Calculated properties

We ran r²SCAN on HSE06 geometries on the Ru_Ti defect in antiferrodistortive STO (charge -1, spin 1/2, about C4h symmetry, nucleus: Ti with 6 O at 1.90 to 1.99 Å, 3.88 Å from the atom with the most spin, mean of 4 alike) (remark: not checked against measurements; some of the distortion may be the host's own; the sign means little, as η is near 1) and found that its quadrupole coupling eQVzz/h of ⁴⁷Ti is 4.57 MHz.
We ran HSE06 on the Cr_Ti defect in anatase (titania) (charge 0, spin 1, about C2v symmetry, nucleus: Ti with 6 O at 1.94 to 1.98 Å, 3.75 Å from the atom with the most spin, mean of 2 alike) (remark: not checked against measurements) and found that its quadrupole coupling eQVzz/h of ⁴⁷Ti is 8.97 MHz and its field-gradient asymmetry η is 0.06.
We ran PBEsol on HSE06 geometries on the Ca_Hf–Ti_Hf complex in m-hafnia (charge -1, spin 1/2, about C1 symmetry, nucleus: Ti with 6 O at 1.84 to 2.16 Å, part of the defect, 2.78 Å from the atom with the most spin) (remark: not checked against measurements; this charge is never the stable one) and found that its quadrupole coupling eQVzz/h of ⁴⁷Ti is -20.2 MHz.
We ran HSE06 on the Ti_Zr–V_O complex in m-zirconium dioxide (charge -1, spin 1/2, on the O site with 3 Zr at a mean 2.09 Å, about C1 symmetry, nucleus: Ti with 6 O at 2.04 to 2.40 Å, part of the defect and with the most spin) (remark: not checked against measurements) and found that its quadrupole coupling eQVzz/h of ⁴⁷Ti is -29.7 MHz and its field-gradient asymmetry η is 0.86.
We ran PBEsol on HSE06 geometries on the Ti_In–O_i complex in cubic indium(III) oxide (charge +2, spin 1/2, on the In site with 6 O at a mean 2.19 Å, about C1 symmetry, nucleus: Ti with 7 O at 1.91 to 2.13 Å, part of the defect, 2.13 Å from the atom with the most spin) (remark: not checked against measurements) and found that its quadrupole coupling eQVzz/h of ⁴⁷Ti is 23.7 MHz.
When the Li_Mg–Ti_Mg complex in magnesia (MgO) in No. 225 (charge 0, spin 1/2, about Cs symmetry, nucleus: Ti with 6 O at 1.97 to 2.13 Å, part of the defect and with the most spin) is calculated with HSE06 (remark: not checked against measurements), the quadrupole coupling eQVzz/h of ⁴⁷Ti is 35.5 MHz and the field-gradient asymmetry η is 0.12.
When O on N's site next to Ti on Al's site in wurtzite AlN in P63mc (charge +1, spin 1/2, about Cs symmetry, nucleus: Ti with 3 N at 1.94 to 2.07 Å and 1 O at 2.10 Å, part of the defect and with the most spin) is calculated with PBEsol on HSE06 geometries (remark: not checked against measurements), the quadrupole coupling eQVzz/h of ⁴⁷Ti is -24.9 MHz.